## the gas-phase reaction GaHF2 → GaF2 + H
a collision-limit estimate on ωB97M(2)//PBE0-D3(BJ) results
remark: not checked against measurements
log10 of an upper bound on the high-pressure rate constant in s⁻¹ (200 °C): -20.3
log10 of an upper bound on the high-pressure rate constant in s⁻¹ (300 °C): -13.8
log10 of an upper bound on the high-pressure rate constant in s⁻¹ (400 °C): -9.3